Simulation summary

Task: estimate the PET-OMat-S (machine-learned potential) result for a (110) slab of HfTiMoNi in P4mm (11.2 Å thick film).
Answer: surface formation energy 1.96 J/m2

Task: estimate the DFT-PBEsol result for a (11-20) slab of CoCu<sub>3</sub> in P-6m2 (3.7 Å thick film).
Answer: surface formation energy 2.11 J/m2

Q: What does DFT-HSE06 give for a (111) slab of Mg<sub>2</sub>RuH<sub>6</sub> in Fm-3m (3.8 Å thick film)?
A: The surface formation energy is 0.45 J/m2.

Task: estimate the DFT (LDA) result for a (11-20) slab of ZrNbAlC in P-6m2 (4.8 Å thick film) (remark: doubtful: it includes the strain energy of another functional's geometry).
Answer: surface formation energy 2.60 J/m2

Task: estimate the MS0 result for a (100) slab of HfNb<sub>2</sub>Si<sub>2</sub> in P4/mbm (10.2 Å thick film) (remark: doubtful: it includes the strain energy of another functional's geometry).
Answer: surface formation energy 2.72 J/m2

Task: estimate the vdW-DF-C09 result for a (11-20) slab of silver indium selenide in R3m (6.5 Å thick film) (remark: doubtful: it includes the strain energy of another functional's geometry).
Answer: surface formation energy 0.42 J/m2

Q: What does DFT-PBEsol give for a (110) slab of NbAu<sub>2</sub>Ag in P4/mmm (8.1 Å thick film)?
A: The surface formation energy is 1.66 J/m2.

Q: What does r2SCAN+SOC give for the (100) surface of ZrTa2WC4 in I-4m2 (6.7 Å film) (remark: doubtful: it includes the strain energy of another functional's geometry)?
A: The surface formation energy is 1.48 J/m2.